Simulation summary

Calculations on ordered Cd0.5Zn0.5S (C2/m) (on the lattice of CuZnS2) with PBEsol yield an average nearest-neighbor distance ⟨dNN⟩ of 2.272 Å and a mean bond length between the Cd site and its 4 nearest neighbours of 2.415 Å.
Calculations on Ga2Sc2YN5 (R3m) (on the lattice of YSc2In2N5) with PBEsol yield an average nearest-neighbor distance ⟨dNN⟩ of 2.284 Å and a mean bond length between the Ga site and its 6 nearest neighbours of 2.269 Å.
Calculations on ReMoW2S8 (Imm2) (-3.6% uniaxial strain along [100], other dimensions held) with PBE+D3(BJ) yield an average nearest-neighbor distance ⟨dNN⟩ of 2.385 Å, a min. W–1NN distance of 2.386 Å and a longest center-to-vertex distance in the W coordination polyhedron of 2.413 Å.
Calculations on ordered Ta0.5Nb0.5P2 (Cm) (+1.5% uniaxial strain along [100], other dimensions held) with PBE yield an average nearest-neighbor distance ⟨dNN⟩ of 2.483 Å, a min. Nb–1NN distance of 2.587 Å and a longest center-to-vertex distance in the Nb coordination polyhedron of 2.655 Å.
With PBEsol, we obtain for Sn3GeO8 (Cm) (on the lattice of Ti3GeO8) an average nearest-neighbor distance ⟨dNN⟩ of 1.881 Å and a mean bond length between the Sn site and its 6 nearest neighbours of 1.974 Å.
Calculations on Co4LuB (P6/mmm) (on the lattice of YCo4B) with PBEsol yield an average nearest-neighbor distance ⟨dNN⟩ of 2.224 Å and a mean distance between the Lu site and its first-shell neighbors of 2.966 Å.
Calculations on BiInAu4 (R3) (+3% uniaxial strain along [0001], other dimensions held) with PBEsol yield an average nearest-neighbor distance ⟨dNN⟩ of 2.893 Å, a min. In–1NN distance of 2.999 Å and a longest center-to-vertex distance in the In coordination polyhedron of 3.504 Å.
With PBEsol, we obtain for ordered Hf0.25Ti0.75Si (Pm) (+1% biaxial strain in the (001) plane, other dimensions held) an average nearest-neighbor distance ⟨dNN⟩ of 2.511 Å, a min. Ti–1NN distance of 2.561 Å and a longest center-to-vertex distance in the Ti coordination polyhedron of 2.823 Å.
With PBE, we obtain for wurtzite InSb (P63mc) (+2.4% uniaxial strain along [1-100], other dimensions held) an average nearest-neighbor distance ⟨dNN⟩ of 2.892 Å, a min. Sb–1NN distance of 2.892 Å and a longest center-to-vertex distance in the Sb coordination polyhedron of 2.907 Å.
With PBE, we obtain for a nanosheet of Pt2VTe6 an average nearest-neighbor distance ⟨dNN⟩ of 2.700 Å, a thickness t measured between outermost atomic centres of 3.201 Å, a unit-cell parameter a of 3.871 Å, a lattice parameter b of 20.28 Å and a mean bond length between the Te site and its 3 nearest neighbours of 2.715 Å.
Calculations on ordered Ba0.5Ca0.5TiO3 (Amm2) (on the lattice of BaSrTi2O6) with PBEsol yield an average nearest-neighbor distance ⟨dNN⟩ of 2.036 Å and a mean bond length between the Ca site and its 12 nearest neighbours of 2.795 Å.
Calculations on L21 MnCo2Ti (+3.6% shear strain between [110] and [001]) with PBE yield an average nearest-neighbor distance ⟨dNN⟩ of 2.485 Å, a min. Co–1NN distance of 2.485 Å and a longest center-to-vertex distance in the Co coordination polyhedron of 2.572 Å.
With PBEsol, we obtain for CrHf5N6 (P4/mmm) (on the lattice of Hf5TiN6) an average nearest-neighbor distance ⟨dNN⟩ of 2.172 Å and a mean bond length between the Cr site and its 6 nearest neighbours of 2.202 Å.
Calculations on ordered Ga0.2Al0.8P (I-4m2) (+1% biaxial strain in the (001) plane, other dimensions held) with PBE yield an average nearest-neighbor distance ⟨dNN⟩ of 2.399 Å, a min. Al–1NN distance of 2.396 Å and a longest center-to-vertex distance in the Al coordination polyhedron of 2.400 Å.
Calculations on NiRb2Te2 (Immm) (+1.5% shear strain between [100] and [010]) with PBE yield an average nearest-neighbor distance ⟨dNN⟩ of 3.011 Å, a min. Rb–1NN distance of 3.691 Å and a longest center-to-vertex distance in the Rb coordination polyhedron of 4.701 Å.
Calculations on Al2InSb2As (P3m1) (on the lattice of GaAl2Sb2As) with PBEsol yield an average nearest-neighbor distance ⟨dNN⟩ of 2.541 Å and a mean bond length between the In site and its 4 nearest neighbours of 2.638 Å.
Calculations on a sheet of Sn2N2ClBr with PBE yield an average nearest-neighbor distance ⟨dNN⟩ of 2.388 Å, a thickness t measured between outermost atomic centres of 6.897 Å, a unit-cell parameter a of 3.595 Å and a mean bond length between the Sn site and its 4 nearest neighbours of 2.198 Å.
With PBE, we obtain for PrAlSn (I41md) (+3% biaxial strain in the (001) plane, other dimensions held) an average nearest-neighbor distance ⟨dNN⟩ of 2.932 Å, a min. Al–1NN distance of 2.644 Å and a longest center-to-vertex distance in the Al coordination polyhedron of 2.666 Å.
With PBEsol, we obtain for BaSrPb2O6 (Imm2) (+1.5% shear strain between [100] and [010]) an average nearest-neighbor distance ⟨dNN⟩ of 2.253 Å, a min. O–1NN distance of 2.168 Å and a longest center-to-vertex distance in the O coordination polyhedron of 2.194 Å.
With r²SCAN, we obtain for a nanosheet of ordered In0.75Ga0.25Se0.75S0.25 (+0.75% biaxial strain in its plane) an average nearest-neighbor distance ⟨dNN⟩ of 2.551 Å, a thickness t measured between outermost atomic centres of 5.315 Å, a min. In–1NN distance of 2.581 Å and a longest center-to-vertex distance in the In coordination polyhedron of 2.778 Å.
Calculations on CuNiHf2 (Amm2) (+1.6% biaxial strain in the (010) plane, other dimensions held) with PBEsol yield an average nearest-neighbor distance ⟨dNN⟩ of 2.645 Å, a min. Hf–1NN distance of 2.698 Å and a longest center-to-vertex distance in the Hf coordination polyhedron of 2.784 Å.
With PBEsol, we obtain for Na2SiMoO6 (R3) (on the lattice of Na2TiMoO6) (remark: doubtful) an average nearest-neighbor distance ⟨dNN⟩ of 1.960 Å and a mean bond length between the Si site and its 3 nearest neighbours of 1.736 Å.
Calculations on KAgIn2S4 (I-4) (on the lattice of KAgIn2Se4) with PBE yield an average nearest-neighbor distance ⟨dNN⟩ of 2.678 Å and a mean bond length between the S site and its 3 nearest neighbours of 2.667 Å.
Calculations on TlZnScC2 (P-4m2) (on the lattice of ScZnInC2) with PBE yield an average nearest-neighbor distance ⟨dNN⟩ of 2.255 Å and a mean bond length between the Tl site and its 6 nearest neighbours of 2.566 Å.
With PBEsol, we obtain for a nanosheet of ordered Hf0.5Zr0.5SbI0.5Cl0.5 an average nearest-neighbor distance ⟨dNN⟩ of 2.717 Å, a thickness t measured between outermost atomic centres of 4.161 Å, a unit-cell parameter a of 6.691 Å, a lattice parameter b of 7.704 Å and a mean bond length between the Sb site and its 3 nearest neighbours of 2.905 Å.
With PBE, we obtain for Pb8HgAu (C222) (+3% biaxial strain in the (010) plane, other dimensions held) an average nearest-neighbor distance ⟨dNN⟩ of 3.052 Å, a min. Hg–1NN distance of 3.190 Å and a longest center-to-vertex distance in the Hg coordination polyhedron of 3.256 Å.
With PBEsol, we obtain for BiRuFe2O6 (R3) (+3% biaxial strain in the (0001) plane, other dimensions held) an average nearest-neighbor distance ⟨dNN⟩ of 2.006 Å and a longest center-to-vertex distance in the Fe coordination polyhedron of 2.201 Å.
Calculations on Ba2ZrSnO6 (Fm-3m) (on the lattice of Ba2TiSnO6) with PBEsol yield an average nearest-neighbor distance ⟨dNN⟩ of 2.189 Å and a mean bond length between the Zr site and its 6 nearest neighbours of 2.033 Å.
Calculations on ordered Zr0.75Ti0.25C (Pm-3m) (on the lattice of HfZr3C4) with r²SCAN yield an average nearest-neighbor distance ⟨dNN⟩ of 2.347 Å and a mean bond length between the Ti site and its 6 nearest neighbours of 2.347 Å.
With LDA, we obtain for TiVCN (P4/mmm) (+2.4% shear strain between [001] and [110]) an average nearest-neighbor distance ⟨dNN⟩ of 2.053 Å, a min. Ti–1NN distance of 2.053 Å and a longest center-to-vertex distance in the Ti coordination polyhedron of 2.081 Å.
Calculations on ZnGeN2 (zinc germanium dinitride) (P-6m2) (on the lattice of ZnSiN2) with PBE+D3(BJ) yield an average nearest-neighbor distance ⟨dNN⟩ of 1.830 Å and a mean bond length between the Ge site and its 3 nearest neighbours of 1.830 Å.
Calculations on GaInCdS4 (P222) (on the lattice of CdInGaSe4) with r²SCAN yield an average nearest-neighbor distance ⟨dNN⟩ of 2.411 Å and a mean bond length between the S site and its 3 nearest neighbours of 2.503 Å.